non-crystalline SiO2 bearing 4.1 surface OH groups per nm², reaction O-H* + O-Sn(iPr)(NMe2)2* → (O)2Sn(iPr)(NMe2)* + HNMe2 (later ligand exchange; following O-H* + Sn(iPr)(NMe2)3 → O-Sn(iPr)(NMe2)2* + HNMe2; the grafted Sn is bonded to one O of the surface), simulation cell of area 1.45 nm²
functional: RPBE//r²SCAN+rVV10
remark: r2SCAN+rVV10 missed its lab check on barriers; may be largely strain; one patch of a glass that a learned potential made
activation barrier: 0.42 eV
reverse barrier (from the adsorbed products): 0.18 eV
overall barrier (largest rise from any state to a later one, desorption included): 0.42 eV

AlH2(N(CH3)2)/Ni2Al3(10-11) (Al-terminated)
functional: rev-vdW-DF2
remark: this method missed its lab check
adsorption energy (negative if bound): -2.65 eV
formation energy (against Al(s), CH4(g), NH3(g) and H2(g)): -0.28 eV

amorphous Al2O3 layer between (001)-oriented TiN electrodes, Al atom (bonded to 3 O at 1.84 to 1.87 Å; 1.6 Å from the defect's centre; 3.6 Å into the amorphous Al2O3 from the electrode's outer plane) at an O vacancy (2.2 Å into the amorphous Al2O3 from the electrode's outer plane) in a stack
functional: r²SCAN ΔSCF
remark: atoms' shifts narrowly missed their lab check; one small model of the interface; the stack has a lower, rebuilt form; the frozen core made Al's shifts 12% off in test molecules
core-level Al 2p binding-energy shift (relative to the same atom without the defect): -1.17 eV

HfZrO4 (Pc), La–Ta complex (La_Zr–Ta_Hf), polar orthorhombic phase, Hf and Zr in alternate (001) planes, charge +1, spin 1/2, about C1 symmetry, nucleus: La with 8 O at 2.29 to 2.88 Å, part of the defect, 2.32 Å from the atom with the most spin
functional: PBEsol on HSE06 geometries
remark: a lower, rearranged state exists; the isotropic part lacks core polarization
isotropic ¹³⁹La hyperfine coupling a: 80.5 MHz
axial ¹³⁹La hyperfine coupling b (A∥ = a + 2b): 51.3 MHz